DFT results

Task: estimate the r2SCAN meta-GGA result for Ba11As4Se5 (P1, #1).
Answer: mean atomic volume 36.3 Å^3/atom